[r²SCAN] Ti3V2N5 in P2/c, no. 13: compression modulus = 279 GPa